DFT-PBEsol gives Mn2IrCo2PdAl2 [Pmmm] a ρ of 9.552 g/cc and an average nearest-neighbor distance of 2.531 angstrom.